DFT results

When La2PdPt (space group No. 38) (on the lattice of La2PdCu) is calculated with rev-vdW-DF2, the density of states within about 0.2 eV of the Fermi energy is 0.722 states/eV per atom and the mean carrier speed at the Fermi energy is 5.167 10⁵ m/s.

We ran DFT (PBEsol) on TiCoIrAl (space group No. 47) and found that its density of states within about 0.2 eV of the Fermi energy is 0.563 states/eV per atom, its mean carrier speed at the Fermi energy is 2.958 10⁵ m/s, its spin polarization ratio near the Fermi energy is 34.28 %, its G_VRH is 89.76 GPa, its Young's modulus (Voigt–Reuss–Hill average) is 236.2 GPa and its max. atomic spin moment m_s is 0.857 μB.

When Mg3TaIr4 (space group No. 123) is calculated with LAK, the density of states within about 0.2 eV of the Fermi energy is 0.197 states/eV per atom.

We ran DFT (LDA) on BaIrNiCu (space group No. 160) and found that its density of states within about 0.2 eV of the Fermi energy is 0.702 states/eV per atom and its mean carrier speed at the Fermi energy is 2.346 10⁵ m/s.

We ran DFT (PBEsol) on HfAl3 (space group No. 221) (at 12 GPa) and found that its density of states within about 0.2 eV of the Fermi energy is 0.398 states/eV per atom and its mean carrier speed at the Fermi energy is 8.537 10⁵ m/s.

When TiNbAu (space group P4/nmm) (at 8 GPa) is calculated with hybrid DFT (HSE06), the density of states within about 0.2 eV of the Fermi energy is 0.686 states/eV per atom.

When Ga3AsSb2 (space group P-3m1) (on the lattice of In3AsSb2) is calculated with hybrid DFT (HSE06), the density of states within about 0.2 eV of the Fermi energy is 0.535 states/eV per atom.

When Mo2P3 (space group No. 187) (+2.25% biaxial strain in the (0001) plane) is calculated with revTPSS, the density of states within about 0.2 eV of the Fermi energy is 0.220 states/eV per atom, the energy relative to the unstrained structure is 12.22 meV per atom and the mean in-plane stress (negative in compression) is 5.534 GPa.

When Pt3Rh (space group No. 221) (on the lattice of Mn3Rh) is calculated with DFT (r2SCAN), the density of states within about 0.2 eV of the Fermi energy is 1.120 states/eV per atom and the mean carrier speed at the Fermi energy is 5.412 10⁵ m/s.

We ran BLYP on Nb6VPt (space group No. 200) and found that its density of states within about 0.2 eV of the Fermi energy is 1.457 states/eV per atom.

When Rh3Cu (space group No. 123) (on the lattice of Ag3Cu) is calculated with DFT (PBEsol), the density of states within about 0.2 eV of the Fermi energy is 1.262 states/eV per atom.

When WPt3 (space group Pm-3m) is calculated with DFT (PBEsol), the density of states within about 0.2 eV of the Fermi energy is 1.594 states/eV per atom and the mean carrier speed at the Fermi energy is 2.894 10⁵ m/s.